W on the Ru site at the coincidence interface between RuAl(110) and Si-terminated 3C-SiC(111), one solute atom per 1.64 nm², matched at 13:20 surface cells, rotated by 16.1°, SiC strained by 0.8% and -1.3% by r2SCAN meta-GGA (remark: not checked against measurements; an idealized interface, with no sites tried inside the SiC; the host has moments that may be an artifact; includes a transfer of charge that parted faces wouldn't have) => energy of segregation to the SiC free surface created by fracture, from a substitutional site in bulk RuAl (negative if exothermic) 1.87 eV